r²SCAN+rVV10 gives rhombohedral Ce$_{7}$FeBr$_{12}$ in R$\bar{3}$, rhombohedral a m$_{n}$* parallel to the (001) plane of 14 m_e and a m$_{e}$* along c of 3.3 m_e.